First-principles data

| Compound | Space group | Method | Remark | Result | lab value |
|---|---|---|---|---|---|
| In1 Mg1 Zn2 | P4/mmm | DFT (r2SCAN) | - | interband ε2 (3 eV) 6.1; interband ε2 (5 eV) 1.4 | - |
| Cr1 Ir6 Ru1 | P4/mmm | DFT (r2SCAN) | - | magnetic moment 0.00 μB per atom | - |
| ZrCrSi | P4/nmm | DFT (r2SCAN) | - | permittivity at 633 nm (ε1) 2.9; permittivity at 633 nm (ε2) 20 | - |
| C3 Sn1 Zr4 | P6_3/mmc | DFT (r2SCAN) | - | interband ε2 (3 eV) 12; interband ε2 (5 eV) 10 | - |
| Ba1 Ge1 Zn1 | P-6m2 | DFT (r2SCAN) | metallic, and in good metals electrons carry most of the heat | bulk over shear modulus 1.41; longitudinal sound speed 3.98 km/s; transverse sound speed 2.40 km/s; mean sound speed 2.65 km/s; Debye temperature 262 K; minimum lattice thermal conductivity 0.54 W/(m K) | - |
| Fe1 Mn1 Ru1 V1 | F-43m | DFT (r2SCAN) | - | volume 12.9 Å³ per atom | - |
| Ce1 Cl6 Fr2 Li1 | Fm-3m | r2SCAN+U | - | electrons per atom (filled shells, Ce 5d) 1.6; electrons per atom (filled shells, Ce 4f) 1.2; band centre from the valence band top (filled shells, Ce 4f) -0.25 eV; electrons per atom (filled shells, Cl 3p) 5.6; band centre from the valence band top (filled shells, Cl 3p) -2.95 eV | - |
| B2 Ir5 Mg1 Y2 | P4/mbm | DFT (r2SCAN) | - | resistivity times mean free path along worst axis 23.8 ×10⁻¹⁶ Ω m² | - |
| Mg2 Sn2 Y1 Zn1 | Pmc2_1 | DFT (r2SCAN) | - | field gradient Vzz (Y) -2.69 ×10²¹ V/m²; field gradient's asymmetry (Y) 0.92; field gradient Vzz (Zn) 2.19 ×10²¹ V/m²; field gradient's asymmetry (Zn) 0.78; quadrupole coupling size (Zn) 6.45 MHz; highest NQR line (Zn) 1.77 MHz | - |
| Co5 Ir1 Te12 | C2/m | r2SCAN+rVV10 | - | plasma frequency 3.59 eV; rms Fermi velocity 5.09 ×10⁵ m/s; resistivity times mean free path 20.5 ×10⁻¹⁶ Ω m²; lowest plasma frequency 1.74 eV; highest plasma frequency 4.23 eV; resistivity times mean free path along best axis 14.6 ×10⁻¹⁶ Ω m² | - |
| Gd1 O4 Ru1 | C2/c | DFT (r2SCAN) | - | electron mass (along b) 2.4 m_e; electron mass (at 5° from the normal to the bc plane) 3.2 m_e; electron mass (at 5° from c) 6.1 m_e | - |
| C26H20B2F8N8Pd | P-1 | r2SCAN+rVV10 | - | electrons per atom (filled shells, N 2p) 3.1; band centre from the valence band top (filled shells, N 2p) -5.30 eV; electrons per atom (filled shells, H 1s) 0.7; band centre from the valence band top (filled shells, H 1s) -5.77 eV; electrons per atom (filled shells, F 2p) 5.6; band centre from the valence band top (filled shells, F 2p) -3.95 eV | - |
| Au1 C2 Rb1 | P4/mmm | DFT (r2SCAN) | - | electron effective mass 0.45 electron masses | - |
| At1 La1 O2 Sr1 | P2_1/m | r2SCAN+rVV10 | - | hole mass (along b) 0.71 m_e; hole mass (at 5° from c) 4.7 m_e; hole mass (at 5° from the normal to the bc plane) 15 m_e | - |
| Ce1 Gd1 S3 | Pnma | DFT (r2SCAN) | - | electron density of states mass 0.38 m_e; effective density of conduction states at 300 K 5.9e+18 per cm³; distance to the next conduction band of its spin 0.24 eV; distance to the conduction bottom of the other spin 0.06 eV; hole mass 21 m_e; hole density of states mass 9.0 m_e | - |
| Au1 Mg2 | Pnma | DFT (r2SCAN) | - | permittivity at 633 nm (ε1) -21; permittivity at 633 nm (ε2) 13 | - |
| C1 Ge2 La2 Sc2 | I4/mmm | DFT (r2SCAN) | - | elastic constant (C11) 181 GPa; elastic constant (C12) 43.0 GPa; elastic constant (C13) 27.1 GPa; elastic constant (C33) 126 GPa; elastic constant (C44) 35.4 GPa; elastic constant (C66) 78.6 GPa | - |
| Cl2 I2 Pd1 Tl2 | Pmm2 | r2SCAN+rVV10 | - | quadrupole coupling size (Cl) 25.7 MHz; highest NQR line (Cl) 12.9 MHz | - |
| Ge2 La7 Ru2 | Imm2 | DFT (r2SCAN) | - | field gradient Vzz (Ge) 3.78 ×10²¹ V/m²; field gradient's asymmetry (Ge) 0.70; quadrupole coupling size (Ge) 17.9 MHz; highest NQR line (Ge) 2.86 MHz | - |
| Sc1 Y5 | Amm2 | DFT (r2SCAN) | - | elastic constant (C11) 82.5 GPa; elastic constant (C12) 18.5 GPa; elastic constant (C13) 18.6 GPa; elastic constant (C22) 83.6 GPa; elastic constant (C23) 30.6 GPa; elastic constant (C33) 84.5 GPa | - |
| Cs2TiF6 | P-3m1 | DFT (r2SCAN) | - | shear modulus 12.3 GPa; Young's modulus 31.8 GPa; Poisson ratio 0.29; density 4.28 g/cm³; hydrostatic bulk modulus 24.9 GPa; universal anisotropy index 0.61 | density = 4.1 g/cm³ |
| Cu1 Li6 Pt2 | R-3m | DFT (r2SCAN) | - | field gradient Vzz (Li) 0.10 ×10²¹ V/m²; field gradient's asymmetry (Li) 0.01; quadrupole coupling size (Li) 0.100 MHz; highest NQR line (Li) 0.050 MHz; field gradient Vzz (Cu) -7.29 ×10²¹ V/m²; field gradient's asymmetry (Cu) 0.00 | - |
| Cu2 Nb1 Zn1 | P4/mmm | DFT (r2SCAN) | - | interband ε2 (0.5 eV) 73; interband ε2 (0.75 eV) 40; interband ε2 (1 eV) 24; interband ε2 (1.25 eV) 16; interband ε2 (1.5 eV) 12; interband ε2 (2 eV) 10 | - |
| C2 Lu2 Re1 | Pnma | DFT (r2SCAN) | - | bulk modulus 141 GPa | - |